Calculated properties

initially bare monoclinic WO3 (001) surface at a HBr coverage of 2.8 nm⁻², reaction HBr(g) → HBr(surface, split or whole), surface unit cell of 1.08 nm² by rev-vdW-DF2//r2SCAN+rVV10 (remark: not checked against measurements) -> mean reaction energy (from zero up to this coverage) -0.81 eV, mean reaction energy (from 1.8 per nm² up to this coverage) -0.82 eV
initially bare ZrN(100), after replacing 2.4 N per nm² by 3 Cl each, reaction N(surface) + 3 HCl(g) → 3 Cl(surface) + NH3(g), 0.84 nm² cell by r2SCAN+rVV10 (remark: not checked against measurements) -> mean reaction energy (from zero up to this coverage) -4.45 eV, mean reaction energy (from 1.2 per nm² up to this coverage) -3.99 eV
F-adsorbed HfN(100) (θ = 4.9 F/nm², initially adsorbate-free surface), reaction HF(g) → F(surface) + 1/2 H2(g), surface unit cell of 0.81 nm² by RPBE//r2SCAN+rVV10 (remark: not checked against measurements; r2SCAN+rVV10's magnetism here may be an artefact) -> mean reaction energy (from zero up to this coverage) -2.23 eV
4H-SiC(000-1) with a full H monolayer on the surface C atoms, after 3.1 nm⁻² of the H have been replaced by I, reaction H(surface) + HI(g) → I(surface) + H2(g), surface unit cell of 0.98 nm² by HSE06//r2SCAN+rVV10 (remark: r2SCAN+rVV10 missed its lab check on metals; on the hexagonally stacked one of this polytype's two terraces) -> mean reaction energy (from zero up to this coverage) 0.64 eV, mean reaction energy (from 1.0 per nm² up to this coverage) 0.66 eV
initially bare rutile SnO2(110), after replacing 4.7 O per nm² by S, reaction O(surface) + H2S(g) → S(surface) + H2O(g), 1.29 nm² cell by RPBE//r2SCAN+rVV10 (remark: not checked against measurements; sensitive to the slab's thickness) -> mean reaction energy (from zero up to this coverage) -0.37 eV, mean reaction energy (from 3.1 per nm² up to this coverage) -0.30 eV
α-quartz SiO2(0001), F coverage 9.7 nm⁻², following replacement of 1.4 O nm⁻² with 2 F per replaced O, reaction O(surface) + F2(g) → 2 F(surface) + 1/2 O2(g), surface unit cell of 1.44 nm² by r2SCAN+rVV10 (remark: not checked against measurements) -> mean reaction energy (from zero up to this coverage) -3.95 eV
N-covered Ag(111) at a coverage of 4.6 N atoms/nm², starting from the clean surface, reaction N(g) → N(surface), surface unit cell of 0.86 nm² by r2SCAN+rVV10 (remark: this method missed its lab check; a rebuilt layer, which a real surface needn't reach) -> mean reaction energy (from zero up to this coverage) -2.19 eV
CoSi2(111) with an Si-Co-Si surface trilayer, originally bare, with an adsorbed N density of 0.9 atoms nm⁻², reaction N(g) → N(surface), surface unit cell of 1.10 nm² by r2SCAN+rVV10 (remark: not checked against measurements; a rebuilt layer, which a real surface needn't reach; r2SCAN+rVV10's magnetism here may be an artefact) -> mean reaction energy (from zero up to this coverage) -4.79 eV
F adsorbed on clean cubic TaN(100), coverage 2.6 nm⁻², reaction F(g) → F(surface), surface unit cell of 0.77 nm² by RPBE//r2SCAN+rVV10 (remark: not checked against measurements; the starting surface has a lower form) -> mean reaction energy (from zero up to this coverage) -5.30 eV
Cl-covered Rh(100) at a coverage of 13.9 Cl atoms/nm², starting from the clean surface, reaction Cl(g) → Cl(surface), surface unit cell of 1.15 nm² by r2SCAN+rVV10 (remark: this method missed its lab check; a rebuilt layer, which a real surface needn't reach; its electronic state is in doubt; r2SCAN+rVV10's magnetism here may be an artefact) -> mean reaction energy (from zero up to this coverage) -2.99 eV
Cl-adsorbed In0.5Ga0.5As(110) (θ = 2.7 Cl/nm², initially adsorbate-free surface), reaction HCl(g) → Cl(surface) + 1/2 H2(g), surface unit cell of 1.46 nm² by r2SCAN+rVV10 (remark: this method missed its lab check on metals; a rebuilt layer, which a real surface needn't reach; the alloy is an ordered stand-in) -> mean reaction energy (from zero up to this coverage) -1.07 eV
initially bare anatase TiO2(001), after replacing 7.0 O per nm² by 2 Br each, reaction O(surface) + Br2(g) → 2 Br(surface) + 1/2 O2(g), 1.28 nm² cell by HSE06//r2SCAN+rVV10 (remark: not checked against measurements; a rebuilt layer, which a real surface needn't reach; the starting surface has a lower form) -> mean reaction energy (from zero up to this coverage) 0.82 eV
initially bare GaAs(110), after adsorbing 8.9 F per nm², reaction F(g) → F(surface), 1.35 nm² cell by r2SCAN+rVV10 (remark: this method missed its lab check on metals; a rebuilt layer, which a real surface needn't reach) -> mean reaction energy (from zero up to this coverage) -4.41 eV
surface obtained from bare a-Al2O3 by exchanging 0.9 O per nm² for 2 Br apiece, reaction O(surface) + Br2(g) → 2 Br(surface) + 1/2 O2(g), surface unit cell of 1.11 nm² by r2SCAN+rVV10 (remark: not checked against measurements; a rebuilt layer, which a real surface needn't reach; one patch of a glass that a learned potential made) -> mean reaction energy (from zero up to this coverage) -0.71 eV
GaN(0001) after 7.6 HF per nm² adsorb on a surface having three Ga–OH and one Ga–H2O per four top-layer Ga atoms, reaction HF(g) → HF(surface, split or whole), surface unit cell of 1.05 nm² by rev-vdW-DF2//r2SCAN+rVV10 (remark: not checked against measurements; a rebuilt layer, which a real surface needn't reach; the polar slab has an unscreened field; the starting surface has a lower form) -> mean reaction energy (from zero up to this coverage) -1.13 eV, mean reaction energy (from 5.7 per nm² up to this coverage) -1.08 eV
initially bare Ge(100), with buckled dimers (p(2×2)), after adsorbing 6.3 I per nm², reaction HI(g) → I(surface) + 1/2 H2(g), 1.28 nm² cell by r2SCAN+rVV10 (remark: this method missed its lab check on metals) -> mean reaction energy (from zero up to this coverage) -1.55 eV